formula	space group	case	method	result
Cd4HgS2Se3	Cm	-	r2SCAN	lattice constant a 7.405 Å; lattice constant b 4.280 Å; lattice constant c 17.61 Å; density 5.715 g/cm³; mean distance to the nearest neighbour 2.599 Å; mean distance from Cd to its 4 nearest neighbours 2.620 Å
MgCu2SiS4	Pmn21	Ir substituting for Mg, 1 in 4	HSE06	lattice constant a 7.651 Å; lattice constant b 6.348 Å; lattice constant c 6.165 Å; mean distance from the doped site to its 4 nearest neighbours 2.348 Å; change in volume per atom -1.361 %